{"compound": "hydrogen-covered (100) face of Si0.5Ge0.5 (2×1 phase, one H bound to each dimer atom)", "system": "band of the Ge-H stretch of GeH bonded to three Si (mixed with the Ge-H stretch of GeH bonded to Ge and two Si; one mode per cell), A_cell = 1.2 nm²", "method": "rev-vdW-DF2", "remark": "one random arrangement of the alloy", "mean bond length ⟨r⟩ of the stretching bonds [angstrom]": 1.554}
{"compound": "a free-standing (010) film of 6 cation layers cut from monoclinic (P21/c) Hf0.5Zr0.5O2", "system": "Hf and Zr in alternate planes, bare", "method": "r²SCAN+rVV10", "remark": "not checked against measurements", "avg. bond length of surface O (CN = 2) [angstrom]": 1.98, "average Bader charge of surface O_2c [e]": -1.24, "avg. bond length of surface O (CN = 4) [angstrom]": 2.23, "average Bader charge of surface O_4c [e]": -1.37}
{"compound": "gas-phase reaction SiMe3(OEt) + HF → SiMe3F + EtOH", "method": "ωB97M-V//PBE0-D3(BJ)", "remark": "not checked against measurements; the barrier from the reactants' complex may be much higher", "single-step enthalpy barrier at 298 K from separated reactants [kJ mol⁻¹]": 64.9, "ΔG^‡ at 298 K, 1 bar for one step, referenced to isolated reactants [kJ mol⁻¹]": 110, "ΔG^‡ at 500 K, 1 bar for one step, referenced to isolated reactants [kJ mol⁻¹]": 141, "ΔG^‡ at 700 K, 1 bar for one step, referenced to isolated reactants [kJ mol⁻¹]": 173}
{"compound": "gaseous InH2(OSiMe3)⁻", "system": "doublet, anion of: dihydrido(trimethylsiloxo)indium", "method": "ωB97X-D3(BJ)", "Hirshfeld charge on In [e]": 0.03, "Hirshfeld partial charge of each terminal H ligand at the In center [e]": -0.22, "Hirshfeld charge on the trimethylsiloxo ligand [e]": -0.60, "In Hirshfeld spin population": 0.77, "Hirshfeld spin density on each terminal H of the central In atom": 0.08, "Hirshfeld spin population on the trimethylsiloxo ligand": 0.07}
{"compound": "α-gallium oxide", "space_group": "R-3c, rhombohedral", "system": "antimony-on-gallium substitution (Sb_Ga), +2 charge state, 1 × 10²⁰ defects per cm³, excluding phonon scattering by free carriers", "method": "r²SCAN + T-matrix and Boltzmann transport", "remark": "this method missed its lab check on dopants that give free carriers", "mean phonon-defect scattering rate at 1.5 THz (mass perturbation only) [ns⁻¹]": 0.16, "mean phonon-defect scattering rate at 2 THz (mass perturbation only) [ns⁻¹]": 0.65, "mean phonon-defect scattering rate at 3 THz (mass perturbation only) [ns⁻¹]": 8.2, "mean phonon-defect scattering rate at 4 THz (mass perturbation only) [ns⁻¹]": 35, "mean phonon-defect scattering rate at 6 THz (mass perturbation only) [ns⁻¹]": 23, "mean phonon-defect scattering rate at 8 THz (mass perturbation only) [ns⁻¹]": 24}
{"compound": "oxygen vacancy with incorporated sulfur near the interface between amorphous Al2O3 and the amorphous InGa3Zn2O8 beneath it", "system": "0.3 Å into the a-InGa3Zn2O8 from interface 1", "method": "HSE06", "remark": "one site in one model; the glass itself may hold the carrier; includes a wider rearrangement of the stack; an unsure charge correction; this method missed its lab check", "(+4/0) charge transition level above the a-InGa3Zn2O8 VBM [eV]": 1.96}
{"compound": "aqueous cleavage of the Si-N bond of Si(OPO(OH)2)(OH)2-NHSiH3 (a cluster model of nitride in phosphoric acid) by F⁻", "system": "microsolvated by 3 extra waters, 1 mol/L etchant, associative route", "method": "B3LYP-D4/C-PCM", "remark": "this method missed its lab check; ωB97M-V's Si-N barriers are far below those from measured etch rates", "ΔG at 25 °C from the lower to the upper of the two points defining the ωB97M-V barrier [kJ mol⁻¹]": 28.5}
{"compound": "molybdenum", "space_group": "Im-3m, cubic", "system": "Rh substituting for Mo at the unstable stacking fault for 1/2[11-1] slip on (112)", "method": "PBEsol on r²SCAN geometries", "remark": "not checked against measurements", "ΔE_seg (site adjacent to the fault plane, nearest position, negative = segregation favored) [eV]": -0.912}
{"compound": "Si(100)-(2×1) with the dangling bond of every dimer atom saturated by one Cl", "system": "surface Si atom (bonded to Cl and 3 Si; 1.9 Å below the surface's top heavy atom; one of 8 alike)", "method": "r²SCAN ΔSCF on r²SCAN+rVV10 geometries", "EB(Si 2p3/2) (E_vac = 0, calibrated to one experimental line) [eV]": 105.80, "XPS chemical shift of Si 2p3/2 from the substrate component [eV]": 0.87, "Si 2p3/2 CLS in the initial-state approximation, relative to the substrate peak [eV]": 0.64, "Si 2p3/2 final-state shift vs. the substrate line [eV]": 0.23}
{"compound": "abstraction reaction MoCl4 + SiH3 → MoCl3 + SiH3Cl in the gas phase", "method": "transition-state theory with Eckart tunneling on PBE0-D3(BJ)//ωB97X-D3(BJ)", "remark": "not checked against measurements; in ωB97M-V at 300 °C it's limited by collisions, so only an upper bound; overstated, as the saddle lies below the reactants", "log10 of the high-pressure-limit rate constant (cm³ molecule⁻¹ s⁻¹) at 100 °C": -9.4, "log10 of the high-pressure-limit rate constant (cm³ molecule⁻¹ s⁻¹) at 200 °C": -9.6, "log10 of the high-pressure-limit rate constant (cm³ molecule⁻¹ s⁻¹) at 300 °C": -10.1, "log10 of the high-pressure-limit rate constant (cm³ molecule⁻¹ s⁻¹) at 400 °C": -10.6}
{"compound": "rhombohedral perovskite lanthanum aluminate", "system": "Cu_i migration, path: the lowest for long-range travel, charge +2", "method": "GGA-PBEsol", "remark": "rough, as the host's stress is far from linear; depends on the cell's size; not checked against measurements", "activation volume for migration (positive when the barrier increases with pressure) [Å³]": 4.0}
{"compound": "hcp Ru", "space_group": "P63/mmc", "system": "Mo on Ru's site next to a vacancy of Ru, in the lowest form on its migration path", "method": "r²SCAN", "remark": "a rival form or path lies close; the same calculation in PBEsol missed its lab check", "trace of the relaxation volume tensor [Å³]": -2.3}
{"compound": "amorphous In-Zn oxide (In:Zn = 1:5)", "system": "O atom (bonded to 4 Zn; 3.64 Å from the defect) at interstitial H (charge -1; as a hydroxyl; nearest metals Zn at 2.4 Å, Zn at 2.5 Å, Zn at 2.5 Å, Zn at 2.5 Å and Zn at 2.6 Å)", "method": "r²SCAN", "remark": "not checked against measurements; a learned potential made the glass; it may ionize in a larger cell; metals trap two of the electrons, and in HSE06 such forms are almost never as stable as charge +1; without the cell's charged background, about 0.2 eV higher per unit of positive charge; with the core hole its sign may differ", "initial-state O 1s core-level binding energy shift relative to the O average in the defect-free film [eV]": -0.34, "initial-state O 1s core-level binding energy shift relative to the same atom in the defect-free structure [eV]": -0.19}
{"compound": "amorphous oxide with a metal composition of In:Ga:Zn = 1:4:1", "system": "O atom (bonded to 1 In and 2 Ga; 2.55 Å from the defect) at an O vacancy holding one H (charge -1; as H on metal; the missing O was bonded to 3 Ga; nearest metals Ga at 1.8 Å, Ga at 2.2 Å, Ga at 2.4 Å, Ga at 2.8 Å and Zn at 3.2 Å)", "method": "HSE06 on r²SCAN geometries", "remark": "such values missed their lab check; a learned potential made the glass; it may ionize in a larger cell; metals trap two of the electrons, and in HSE06 such forms are almost never as stable as charge +1", "C_Q(¹⁷O) [MHz]": 6.66}
{"compound": "gaseous AlCl2(SH)", "system": "name: dichloro(sulfanyl)aluminium", "method": "ωB97M-V//ωB97X-D3(BJ)", "energy of the optimised cation relative to the vertically ionised molecule [eV]": -0.49}
{"compound": "Ta_W point defect in suspended monolayer 2H-WTe2", "method": "HSE06", "remark": "not checked against measurements", "neutral formation energy with elemental references body-centred cubic tantalum and tungsten [eV]": -0.85}
{"compound": "Sc-doped wurtzite AlN (41.7% of cations replaced), dopants in full columns along [0001]", "system": "Al28Sc20N48 cell relaxed to zero stress, spatially uniform P reversal passing through the layered hexagonal configuration", "method": "r²SCAN", "remark": "not checked against measurements", "energy barrier to polarisation reversal, ΔEb [meV per formula unit]": 83.8, "energy difference between the reversed and initial states at fixed dopant positions [meV per formula unit]": -0.1}
{"compound": "GeEt4 adsorbed on bare Cu(111)", "system": "undissociated, 0.67 molecules/nm²", "method": "rev-vdW-DF2", "remark": "the same calculation in r2SCAN+rVV10 missed its lab check", "binding energy to the surface (negative if bound) [eV]": -0.65}
{"compound": "wurtzite ZnO alloyed with Mg at 50% of the cation sites", "system": "(0001)-oriented film at -3% epitaxial strain, biaxial, one Zn24Mg24O48 special quasirandom structure, uniform switching through the hexagonal layered (h-BN-type) phase", "method": "HSE06 on r²SCAN+rVV10 geometries", "remark": "not checked against measurements", "energy barrier to polarisation reversal, ΔEb [meV per formula unit]": 390.7}
{"compound": "La10Si8O3", "space_group": "P6/mmm", "system": "r2SCAN structure", "method": "LAK + Boltzmann transport with a constant relaxation time", "remark": "the same calculation in r2SCAN missed its lab check on Hall coefficients for a constant mean free path", "ordinary low-field Hall coefficient RH for B ∥ a at 295 K (negative for electrons) [×10⁻¹⁰ m³/C]": -0.594, "initial slope dρ_H/dB of the ordinary Hall resistivity at 295 K for B ∥ c (negative if electron-like) [×10⁻¹⁰ m³/C]": -6.44, "orientationally averaged weak-field ordinary Hall coefficient at 295 K [×10⁻¹⁰ m³/C]": -2.54}
{"compound": "amorphous In-Ga-Zn oxide (In:Ga:Zn = 1:1:2)", "system": "O atom (bonded to 2 In and 2 Zn; 2.71 Å from the defect) at interstitial H (charge -1; as H on metal; nearest metals In at 1.8 Å, In at 2.0 Å, In at 2.9 Å, Zn at 3.0 Å and Zn at 3.0 Å)", "method": "r²SCAN", "remark": "such values missed their lab check; a learned potential made the glass; usually not the lowest form at this charge; includes a lasting rearrangement of the glass", "C_Q(¹⁷O) [MHz]": -2.97, "ηQ": 0.48}
{"compound": "amorphous hydrogenated silicon carbide (a-SiC:H) containing 42 at.% hydrogen (Si40C44H60 model)", "system": "reaction Si-CH3 + H2O → Si-OH + CH4 of one molecule with one Si-CH3 bond, at one 1.89 Å bond picked as typical, with the attacked Si bonded to 4 C, and the leaving C to 3 H and 1 Si at angles of 104°, 109° and 122° to the bond, with the molecule beside it, before it reacts", "method": "r²SCAN+rVV10", "remark": "the glass is a bond-switching model", "partial charge of the attacked silicon from Bader analysis [e]": 2.79, "net atomic charge of the leaving C from Bader analysis [e]": -0.70, "Bader charge of the oxygen from the molecule [e]": -1.24, "net Bader charge on the transferring H [e]": 0.60}
{"compound": "dissociation of adsorbed SiH3I into adsorbed SiH2I and H on Si/Ti-terminated C54 TiSi2(131) (a < b < c setting)", "method": "optB88-vdW//rev-vdW-DF2", "remark": "the same calculation in rev-vdW-DF2 missed its lab check; it probably has a faster way to split", "ETS − EIS, with the adsorbed reactant as initial state [eV]": 0.04, "transition-state energy relative to the gas-phase reactant [eV]": -1.66}
{"compound": "a-InZnO (In:Zn = 1:2)", "system": "O atom (bonded to 1 In and 3 Zn at 1.94 to 2.10 Å), undefected host, quenched structure no. 2", "method": "r²SCAN", "remark": "such values missed their lab check; a learned potential made the glass", "C_Q(¹⁷O) [MHz]": 2.14, "ηQ": 0.64}